First-principles data

DFT-r2SCAN run on rhombohedral perovskite CuLaO3, -1.5% (10-10) biaxial strain (remark: without LO-TO splitting) finished: highest phonon wavenumber at q = 0 (without LO–TO splitting) = 615 cm^-1
PET-OMat-S (machine-learned potential) run on Fe2Pd3Ni intermetallic [No. 12] finished: lowest zone-center optical phonon frequency (negative if imaginary) = 121.2 cm^-1
DFT-r2SCAN run on AlIn3P3Sb [No. 160] (remark: without LO-TO splitting) finished: highest phonon wavenumber at q = 0 (without LO–TO splitting) = 373 cm^-1
optB86b-vdW run on W2Mo3 intermetallic [No. 69] finished: calculated bandgap = 0.00 eV
rMGGAC run on Ga4AlN2As3 [R3m] finished: N(E) within ~0.2 eV of E_F = 0.064 states/eV per atom
rVV10 run on AlSeF [C2/m] (remark: without LO-TO splitting) finished: highest phonon wavenumber at q = 0 (without LO–TO splitting) = 682 cm^-1
HSEsol run on CrHfAs2 [P-3m1], +1% biaxial strain in the (0001) plane finished: N(E) within ~0.4 eV of E_F = 0.335 states/eV per atom, maximum atom-resolved spin moment = 3.313 Bohr magnetons, strain energy = 2.236 meV per atom, mean in-plane stress (negative in compression) = 1.934 GPa
DFT-PBEsol run on As4Te3 [No. 166] finished: atomic volume = 24.9 Å³/atom
DFT-HSE06 run on scandium calcium bismuth oxide ScCa2BiO6 [No. 146], [0001], [11-20] shear strain component = +1.12% finished: calculated E_g (direct) = 3.950 eV
DFT-HSE06 run on rhombohedral Al4C3 [R-3m], -0.5% uniaxial strain along [1-100] finished: calculated E_g (direct) = 2.918 eV
DFT (LDA) run on V6GeSi [Pm-3] finished: N(E) within ~0.2 eV of E_F = 1.443 states/eV per atom
rev-vdW-DF2 run on ScZr2Al intermetallic [No. 139] finished: atomic volume = 20.7 Å³/atom